First-principles data

Within r²SCAN+rVV10, NiAu2(CN)8·8H2O in P-1 is found to have a density of states effective mass for electrons of 1.5 mₑ, an effective DOS N_c (T = 300 K) of 4.5e+19 cm^-3, a gap to the next-higher conduction band in the same spin channel of 0.21 eV, a spin splitting between the conduction band edges of 0.12 eV, a hole DOS mass m_dh of 12 mₑ and an effective density of states at the valence band edge at 300 K of 1e+21 cm^-3. Within DFT (r2SCAN), beta-quartz-type aluminum phosphate is found to have a density of states effective mass for electrons of 0.54 mₑ, an effective DOS N_c (T = 300 K) of 1e+19 cm^-3, a CB1–CB2 separation of 1.10 eV, a hole mass of 5.2 mₑ, a hole DOS mass m_dh of 13 mₑ and an effective density of states at the valence band edge at 300 K of 1.1e+21 cm^-3.